SrMg₄O₅ in C2/m, monoclinic, +3% equibiaxial strain in (001) by rigid-ion Morse (force field) → volume 11 Å³/atom
TaIr₂Co in Amm2, orthorhombic, fixed MoIr₂Co cell by r2SCAN → density of electronic states g(E) within roughly 0.2 eV on either side of the Fermi level 0.512 states/eV per atom, GH 183.9 GPa, E_VRH 469.9 GPa, Poisson's ratio (Hill) 0.277, isotropic aggregate VP 5.611 km s⁻¹, polycrystalline transverse sound velocity 3.114 km s⁻¹
BaRu2SnO6 in P4/mmm by PBEsol (remark: doubtful) → power reflection coefficient at 589 nm 19.00 %, optical constant n at 589 nm 2.213, k at 589 nm 0.778, optical constant n at 193 nm 1.854, k at 193 nm 1.930
NbSn4S6Se4 in P3m1 by r²SCAN+D3(BJ)-ATM+SOC → E_form -0.6 eV atom⁻¹
Pt₅CuAl₄ in P4/mmm, tetragonal by PET-OMat-S (machine-learned potential) → B0 184 GPa
chalcopyrite AgAlSe₂, +0.8% [110] uniaxial strain by WC → strain energy 0.256 meV/atom, uniaxial stress (tension positive) 0.449 GPa
YIn₃AlN₅ in Imm2, orthorhombic by HSE06 → electron effective mass m* 0.16 m₀
ZnGa₂S₂TeSe in P1, triclinic, +1.6% [001] uniaxial strain by SCAN → calculated minimum direct band gap 1.882 eV